{"compound": "Nb2PtSe6", "space_group": "C2/m", "method": "r²SCAN+rVV10", "shear elastic modulus [GPa]": 22.4, "modulus of elasticity [GPa]": 57.1, "ν": 0.27, "ρ [g/cm³]": 7.11, "bulk modulus (K) [GPa]": 33.8, "universal anisotropic index": 3.3}
{"compound": "Mg4Rh2GaSi", "space_group": "P-6m2", "method": "r2SCAN", "shear elastic modulus [GPa]": 47.9, "modulus of elasticity [GPa]": 123, "ν": 0.28, "ρ [g/cm³]": 4.85, "bulk modulus (K) [GPa]": 86.0, "universal anisotropic index": 0.42}